{"compound": "rhombohedral LaIn2GaBr6", "space_group": "R3", "method": "r2SCAN+rVV10", "La 5d orbital occupancy per atom": 1.6, "La 4f orbital occupancy per atom": 0.2, "VBM-referenced center of mass of the occupied La 4f partial DOS [eV]": -1.74, "In 5s orbital occupancy per atom": 1.9, "VBM-referenced center of mass of the occupied In 5s partial DOS [eV]": -2.28, "In 5p orbital occupancy per atom": 0.8}
{"compound": "triclinic La7Nb3W4O30", "space_group": "P-1", "method": "r2SCAN meta-GGA", "La 5d orbital occupancy per atom": 1.0, "VBM-referenced center of mass of the occupied La 5d partial DOS [eV]": -2.68, "La 4f orbital occupancy per atom": 0.2, "VBM-referenced center of mass of the occupied La 4f partial DOS [eV]": -1.61, "Nb 4d orbital occupancy per atom": 2.5, "VBM-referenced center of mass of the occupied Nb 4d partial DOS [eV]": -3.08}
{"compound": "orthorhombic Sr5Pu3O12", "space_group": "Amm2", "method": "r2SCAN+U", "Pu 6d orbital occupancy per atom": 1.5, "VBM-referenced center of mass of the occupied Pu 6d partial DOS [eV]": -4.35, "Pu 5f orbital occupancy per atom": 4.7, "VBM-referenced center of mass of the occupied Pu 5f partial DOS [eV]": -2.47, "O 2p orbital occupancy per atom": 4.9, "VBM-referenced center of mass of the occupied O 2p partial DOS [eV]": -3.49}
{"compound": "rhombohedral La6HfO12", "space_group": "R-3", "method": "r2SCAN meta-GGA", "O 2p orbital occupancy per atom": 4.7, "DOS-weighted average of E − E_F over occupied O 2p states [eV]": -1.42}
{"compound": "YScMn2Si2", "space_group": "P4mm", "method": "r2SCAN meta-GGA", "Y 4d orbital occupancy per atom": 2.3, "DOS-weighted average of E − E_F over occupied Y 4d states [eV]": -2.25, "Sc 3d orbital occupancy per atom": 1.8, "DOS-weighted average of E − E_F over occupied Sc 3d states [eV]": -1.76, "Mn 3d orbital occupancy per atom": 5.6, "DOS-weighted average of E − E_F over occupied Mn 3d states [eV]": -3.15}
{"compound": "monoclinic Sc3Cr2Mn7", "space_group": "C2", "method": "r2SCAN meta-GGA", "Sc 3d orbital occupancy per atom": 1.9, "DOS-weighted average of E − E_F over occupied Sc 3d states [eV]": -1.45, "Cr 3d orbital occupancy per atom": 5.1, "DOS-weighted average of E − E_F over occupied Cr 3d states [eV]": -2.15, "Mn 3d orbital occupancy per atom": 5.6, "DOS-weighted average of E − E_F over occupied Mn 3d states [eV]": -3.09}
{"compound": "monoclinic Sr2InPuO6", "space_group": "P2_1/c", "method": "r2SCAN+U", "In 5s orbital occupancy per atom": 0.6, "VBM-referenced center of mass of the occupied In 5s partial DOS [eV]": -5.27, "In 5p orbital occupancy per atom": 0.7, "VBM-referenced center of mass of the occupied In 5p partial DOS [eV]": -3.40, "Pu 6d orbital occupancy per atom": 1.6, "VBM-referenced center of mass of the occupied Pu 6d partial DOS [eV]": -3.10}
{"compound": "hexagonal Ti3CoAl3Si2", "space_group": "P-62m", "method": "r2SCAN meta-GGA", "Ti 3d orbital occupancy per atom": 3.0, "DOS-weighted average of E − E_F over occupied Ti 3d states [eV]": -1.92, "Co 3d orbital occupancy per atom": 8.0, "DOS-weighted average of E − E_F over occupied Co 3d states [eV]": -2.07, "Al 3p orbital occupancy per atom": 2.4, "DOS-weighted average of E − E_F over occupied Al 3p states [eV]": -4.16}
{"compound": "trigonal barium iron niobate", "space_group": "P-3m1", "method": "r2SCAN+U", "O 2p orbital occupancy per atom": 5.1, "VBM-referenced center of mass of the occupied O 2p partial DOS [eV]": -2.18}
{"compound": "rhombohedral Y3CoNi8", "space_group": "R-3m", "method": "r2SCAN meta-GGA", "Y 4d orbital occupancy per atom": 2.3, "DOS-weighted average of E − E_F over occupied Y 4d states [eV]": -2.62, "Co 3d orbital occupancy per atom": 7.8, "DOS-weighted average of E − E_F over occupied Co 3d states [eV]": -1.96, "Ni 3d orbital occupancy per atom": 8.9, "DOS-weighted average of E − E_F over occupied Ni 3d states [eV]": -1.94}
{"compound": "tetragonal Pd6BiSe2", "space_group": "I4mm", "method": "r2SCAN meta-GGA", "Pd 4d orbital occupancy per atom": 9.3, "DOS-weighted average of E − E_F over occupied Pd 4d states [eV]": -2.93, "Bi 6s orbital occupancy per atom": 1.7, "DOS-weighted average of E − E_F over occupied Bi 6s states [eV]": -11.44, "Bi 6p orbital occupancy per atom": 3.0, "DOS-weighted average of E − E_F over occupied Bi 6p states [eV]": -4.54}
{"compound": "Sc3Cu2Cd", "space_group": "P4/mmm", "method": "r2SCAN meta-GGA", "Sc 3d orbital occupancy per atom": 2.0, "DOS-weighted average of E − E_F over occupied Sc 3d states [eV]": -1.76, "Cu 3d orbital occupancy per atom": 9.7, "DOS-weighted average of E − E_F over occupied Cu 3d states [eV]": -3.38, "Cd 4d orbital occupancy per atom": 9.9, "DOS-weighted average of E − E_F over occupied Cd 4d states [eV]": -8.98}
{"compound": "tetragonal ZrFe4Ge6", "space_group": "I-42m", "method": "r2SCAN meta-GGA", "Zr 4d orbital occupancy per atom": 2.9, "DOS-weighted average of E − E_F over occupied Zr 4d states [eV]": -2.75, "Fe 3d orbital occupancy per atom": 7.1, "DOS-weighted average of E − E_F over occupied Fe 3d states [eV]": -2.03, "Ge 4s orbital occupancy per atom": 1.4, "DOS-weighted average of E − E_F over occupied Ge 4s states [eV]": -8.95}
{"compound": "Zr4ZnGa3", "space_group": "Pmm2", "method": "r2SCAN meta-GGA", "Zr 4d orbital occupancy per atom": 3.0, "DOS-weighted average of E − E_F over occupied Zr 4d states [eV]": -1.40, "Zn 3d orbital occupancy per atom": 9.9, "DOS-weighted average of E − E_F over occupied Zn 3d states [eV]": -7.06, "Ga 4s orbital occupancy per atom": 1.1, "DOS-weighted average of E − E_F over occupied Ga 4s states [eV]": -6.53}
{"compound": "cubic copper(III) fluoride", "space_group": "Im-3", "method": "r2SCAN meta-GGA", "Cu 3d orbital occupancy per atom": 8.7, "VBM-referenced center of mass of the occupied Cu 3d partial DOS [eV]": -3.02, "F 2p orbital occupancy per atom": 5.6, "VBM-referenced center of mass of the occupied F 2p partial DOS [eV]": -1.92}
{"compound": "monoclinic Mn2Pd8Pt", "space_group": "C2/m", "method": "r2SCAN meta-GGA", "Mn 3d orbital occupancy per atom": 5.4, "DOS-weighted average of E − E_F over occupied Mn 3d states [eV]": -3.00, "Pd 4d orbital occupancy per atom": 9.3, "DOS-weighted average of E − E_F over occupied Pd 4d states [eV]": -2.62, "Pt 5d orbital occupancy per atom": 9.0, "DOS-weighted average of E − E_F over occupied Pt 5d states [eV]": -2.76}
{"compound": "tetragonal CuGa2AsSe2", "space_group": "I-4m2", "method": "r2SCAN meta-GGA", "Cu 3d orbital occupancy per atom": 9.8, "VBM-referenced center of mass of the occupied Cu 3d partial DOS [eV]": -1.87, "Ga 4s orbital occupancy per atom": 1.1, "VBM-referenced center of mass of the occupied Ga 4s partial DOS [eV]": -7.69, "Ga 4p orbital occupancy per atom": 1.7, "As 4s orbital occupancy per atom": 1.4}
{"compound": "tetragonal Ru4RhAl5", "space_group": "P4/mmm", "method": "r2SCAN meta-GGA", "Ru 4d orbital occupancy per atom": 7.6, "DOS-weighted average of E − E_F over occupied Ru 4d states [eV]": -2.13, "Rh 4d orbital occupancy per atom": 8.5, "DOS-weighted average of E − E_F over occupied Rh 4d states [eV]": -2.87, "Al 3p orbital occupancy per atom": 2.0, "DOS-weighted average of E − E_F over occupied Al 3p states [eV]": -3.79}
{"compound": "pre-perovskite PbTiO3", "space_group": "I4/m", "method": "r2SCAN meta-GGA", "O 2p orbital occupancy per atom": 4.9, "VBM-referenced center of mass of the occupied O 2p partial DOS [eV]": -2.46}
{"compound": "monoclinic RbTiVBr6", "space_group": "C2/c", "method": "r2SCAN+U+rVV10", "Br 4p orbital occupancy per atom": 5.5, "VBM-referenced center of mass of the occupied Br 4p partial DOS [eV]": -2.98}
{"compound": "La4GaCBi", "space_group": "Cmcm", "method": "r2SCAN meta-GGA", "La 5d orbital occupancy per atom": 1.9, "La 4f orbital occupancy per atom": 0.2, "DOS-weighted average of E − E_F over occupied La 4f states [eV]": -1.39, "Ga 4s orbital occupancy per atom": 1.3, "DOS-weighted average of E − E_F over occupied Ga 4s states [eV]": -5.51, "Ga 4p orbital occupancy per atom": 2.4}
{"compound": "monoclinic La3In4Al2", "space_group": "C2/m", "method": "r2SCAN meta-GGA", "La 5d orbital occupancy per atom": 2.3, "DOS-weighted average of E − E_F over occupied La 5d states [eV]": -1.87, "La 4f orbital occupancy per atom": 0.1, "DOS-weighted average of E − E_F over occupied La 4f states [eV]": -1.43, "In 5s orbital occupancy per atom": 1.0, "DOS-weighted average of E − E_F over occupied In 5s states [eV]": -6.10}
{"compound": "In6SnBi", "space_group": "P4/mmm", "method": "r2SCAN meta-GGA", "Sn 5p orbital occupancy per atom": 2.3, "DOS-weighted average of E − E_F over occupied Sn 5p states [eV]": -2.99, "Bi 6s orbital occupancy per atom": 1.8, "DOS-weighted average of E − E_F over occupied Bi 6s states [eV]": -10.63, "Bi 6p orbital occupancy per atom": 3.0, "DOS-weighted average of E − E_F over occupied Bi 6p states [eV]": -2.79}
{"compound": "triclinic C13H15Cl2NO3Ru", "space_group": "P-1", "method": "r2SCAN+rVV10", "N 2p orbital occupancy per atom": 4.0, "VBM-referenced center of mass of the occupied N 2p partial DOS [eV]": -6.44, "H 1s orbital occupancy per atom": 0.6, "VBM-referenced center of mass of the occupied H 1s partial DOS [eV]": -6.54, "Ru 4d orbital occupancy per atom": 6.7, "VBM-referenced center of mass of the occupied Ru 4d partial DOS [eV]": -1.46}
{"compound": "rhombohedral Na4ScPu3S8", "space_group": "R-3m", "method": "r2SCAN meta-GGA", "Sc 3d orbital occupancy per atom": 1.5, "Pu 6d orbital occupancy per atom": 2.0, "Pu 5f orbital occupancy per atom": 5.3, "VBM-referenced center of mass of the occupied Pu 5f partial DOS [eV]": -0.77, "S 3p orbital occupancy per atom": 4.8, "VBM-referenced center of mass of the occupied S 3p partial DOS [eV]": -3.08}
{"compound": "Ta12W", "space_group": "R-3m", "method": "r2SCAN meta-GGA", "Ta 5d orbital occupancy per atom": 4.0, "DOS-weighted average of E − E_F over occupied Ta 5d states [eV]": -1.82, "W 5d orbital occupancy per atom": 5.0, "DOS-weighted average of E − E_F over occupied W 5d states [eV]": -2.22}
{"compound": "monoclinic Ba3Pb(SO4)4", "space_group": "Pm", "method": "r2SCAN meta-GGA", "Ba 5p orbital occupancy per atom": 6.0, "VBM-referenced center of mass of the occupied Ba 5p partial DOS [eV]": -9.94, "Pb 6s orbital occupancy per atom": 2.0, "VBM-referenced center of mass of the occupied Pb 6s partial DOS [eV]": -4.86, "Pb 6p orbital occupancy per atom": 0.7, "VBM-referenced center of mass of the occupied Pb 6p partial DOS [eV]": -3.88}
{"compound": "tetragonal Ba2Mg4InGa3", "space_group": "P-4m2", "method": "r2SCAN meta-GGA", "Ba 5p orbital occupancy per atom": 6.0, "DOS-weighted average of E − E_F over occupied Ba 5p states [eV]": -13.57, "In 5s orbital occupancy per atom": 1.5, "DOS-weighted average of E − E_F over occupied In 5s states [eV]": -5.20, "In 5p orbital occupancy per atom": 2.8, "DOS-weighted average of E − E_F over occupied In 5p states [eV]": -1.80}
{"compound": "monoclinic sodium indium tungstate", "space_group": "P2/c", "method": "r2SCAN meta-GGA", "O 2p orbital occupancy per atom": 4.8, "VBM-referenced center of mass of the occupied O 2p partial DOS [eV]": -2.17}
{"compound": "triclinic Ag(C6H6N4)(PF6)", "space_group": "P-1", "method": "r2SCAN+rVV10", "N 2p orbital occupancy per atom": 3.4, "VBM-referenced center of mass of the occupied N 2p partial DOS [eV]": -6.05, "H 1s orbital occupancy per atom": 0.6, "VBM-referenced center of mass of the occupied H 1s partial DOS [eV]": -7.79, "F 2p orbital occupancy per atom": 5.6, "VBM-referenced center of mass of the occupied F 2p partial DOS [eV]": -5.74}
{"compound": "triclinic C26H38N2", "space_group": "P-1", "method": "r2SCAN+rVV10", "C 2p orbital occupancy per atom": 2.9, "VBM-referenced center of mass of the occupied C 2p partial DOS [eV]": -4.66, "H 1s orbital occupancy per atom": 0.7, "VBM-referenced center of mass of the occupied H 1s partial DOS [eV]": -4.95, "N 2p orbital occupancy per atom": 3.5, "VBM-referenced center of mass of the occupied N 2p partial DOS [eV]": -3.61}
{"compound": "Y2MnAlC", "space_group": "P4/mmm", "method": "r2SCAN meta-GGA", "Y 4d orbital occupancy per atom": 2.1, "DOS-weighted average of E − E_F over occupied Y 4d states [eV]": -2.20, "Mn 3d orbital occupancy per atom": 5.5, "DOS-weighted average of E − E_F over occupied Mn 3d states [eV]": -2.89, "Al 3p orbital occupancy per atom": 2.4, "DOS-weighted average of E − E_F over occupied Al 3p states [eV]": -1.66}